NiFeSr2O6 (Fm-3m), neutral missing O atom, 40-atom simulation cell; HSEsol (remark: doubtful); total spin moment per cell: 16 μ_B